First-principles data

formula  space group  system  functional  remark  result
transition state in the aqueous cleavage of the Ge-Si bond of Ge(GeH3)2(OH)-SiH3 (a cluster model of SiGe) by HF  -  3 further explicit waters, etchant at 1 mol/L, direct path with no adduct; at this point: Ge-F forms, Ge-Si breaks and 2 H transfers  B3LYP-D4/C-PCM  -  Ge-Si distance (bond to the leaving group) 3.909 Å; magnitude of the imaginary frequency 642 cm-1; Ge-F distance (forming bond) 1.832 Å; angle between the forming bond and the bond to the leaving group 179 degrees
gaseous CHBrI  -  name: bromoiodomethyl radical  ωB97X-D3(BJ)  -  zero-point energy 0.386 eV
Al  Fm-3m  F-N pair (F off-centre on a vacant Al site and interstitial N), 108-site supercell  r²SCAN  -  F-N distance (in the most stable configuration found) 2.69 Å
Si-Si oxidation step for Si in NH3/H2O2/H2O solution (cluster model: Si(SiH3)2(OH)-SiH3)  -  3 extra explicit H2O, preassociated etchant at 1 mol/L, multistep oxidation  ωB97M-V/SMD//B3LYP-D4  this method missed its lab check  Gibbs energy barrier at 25 °C (largest rise from the reactants or any minimum reached first) 52.2 kJ/mol; log10 of the Eyring rate per bond in s⁻¹ (25 °C, 1 mol/L of preassociated etchant) 3.6